{"formula": "F-terminated α-cristobalite SiO2(101) (4.9 F nm⁻²)", "case": "etch step (*O)3SiF + HCl(g) → (*O)2SiClF + *OH (HCl breaking the Si-O back bond), simulation box with 1.63 nm² in-plane area", "xc": "r2SCAN+rVV10", "energy of the highest occupied state of the initial slab, referenced to vacuum [eV]": -9.39, "vacuum-aligned LUMO level of the starting slab [eV]": -2.33, "outward dipole moment of the cell at the TS relative to the unreacted surface [e Å]": -0.17}
{"formula": "(111)-oriented silicon in which every top surface atom carries one F atom", "case": "etch step (*Si)3SiF + HCl(g) → (*Si)2SiClF + *SiH (HCl breaking the Si-Si back bond), simulation box with 1.15 nm² in-plane area", "xc": "r2SCAN+rVV10", "remark": "its k-points omit Γ, so the gap may be too wide", "energy of the highest occupied state of the initial slab, referenced to vacuum [eV]": -6.83, "vacuum-aligned LUMO level of the starting slab [eV]": -5.54}